Simulation summary

wurtzite GaN, F–Mn complex (F$_{N}$–Mn$_{Ga}$), charge +1, spin 5/2, about Cs symmetry, nucleus: Ga with 4 N at 1.90 to 1.96 Å, 3.24 Å from the atom with the most spin / PBEsol on HSE06 geometries / quadrupole coupling eQVzz/h of ⁶⁹Ga: -11.3 MHz / net spin on the atom (in its Voronoi cell): 0.014 electrons